At the BEEF-vdW level, laitakarite (Bi4Se2S) (at p = 1.5 GPa) shows a density of states within about 0.2 eV of the Fermi level of 0.129 states/eV per atom.

According to DD-r²SCANH, Cs3KAuI2Cl (Pm) (on the lattice of Cs3RbAuI2Cl) has a theoretical smallest direct gap of 5.456 eV.

At the r2SCAN meta-GGA level, Zn3Al (C2/m) ((010)-plane biaxial strain: +2%) shows a density of states within about 0.2 eV of the Fermi level of 0.285 states/eV per atom.

According to DFT (PBEsol), Sm2Ag2ZnHgGa4 (C222) has a formation energy of -0.4 eV/atom.